Calculated properties

Ni2PtCoFe2 (P4mm, no. 99), biaxially strained by -1.6% in the (110) plane by r2SCAN meta-GGA => electronic DOS in a window of about ±0.2 eV centered on the Fermi energy 0.833 states/eV per atom, spin polarization ratio near the Fermi energy -65.39 %, largest local spin magnetic moment μ_spin 3.061 μ_B, strain energy 3.169 meV per atom, mean biaxial stress (tension positive) -2.352 GPa